Computed values

| formula | symmetry | case | functional | remark | formation energy E_f [eV] |
|---|---|---|---|---|---|
| GaAlAs₂ | Pm | V_As⁰ center (site 6 of 6), 48-atom cell, from the pure elements | DFT-HSE06 | doubtful: it includes the strain energy of another functional's geometry | 4.07 |
| CrRh₂Se₄ | P-1 | V_Rh⁰ center, 28-atom cell, from the pure elements | r²SCAN+rVV10 | doubtful: it includes the strain energy of another functional's geometry | 0.62 |